| Compound | Space group | Case | Functional | Remark | Result |
|---|---|---|---|---|---|
| cubic MgSc3O | Pm-3m | +3% shear strain between [110] and [001] | SevenNet-l3i5 (machine-learned potential) | without LO-TO splitting | maximum zone-center phonon frequency (no LO-TO splitting) 305 cm^-1 |
| monoclinic NaMgCuSe2 | P2/c | - | HSE06 | doubtful: it includes the strain energy of another functional's geometry | formation energy from the elements -1.0 eV/atom |
| orthorhombic Mn2B2Si | Cmmm | - | r2SCAN | - | V/N 8 A^3/atom |
| tetragonal RuZnGa2 | P4/mmm | - | PET-OMAD-S (machine-learned potential) | doubtful: it relaxed to a cell whose proportions differ from the given one's by over 8% | G_H 42.72 GPa; polycrystalline Young's modulus (Hill) 117.0 GPa; c11 174.7 GPa; c12 131.1 GPa; c13 139.2 GPa; c33 180.9 GPa |
| tetragonal HfTiZnGa | I-4m2 | - | PBEsol | - | bulk modulus B 125 GPa |
| tetragonal MgAg2SiS4 | I-42m | at 2 GPa | r²SCAN+D3(BJ) | - | lowest q = 0 optical phonon frequency ν_opt (minus sign if imaginary) 44.41 cm^-1; mean high-frequency relative permittivity 5.374; orientationally averaged refractive index in the long-wavelength limit 2.318; birefringence (n_e − n_o) 0.153 |
| cubic NiSiGe | F-43m | - | r2SCAN | - | electron-phonon coupling constant λ 0.324; electron mean free path λ (300 K) 11.34 nm |
| monoclinic HfMnAu4 | C2/m | +4.5% shear strain between [010] and [100] | LDA (VWN) | - | net magnetization 0.7 μB per atom |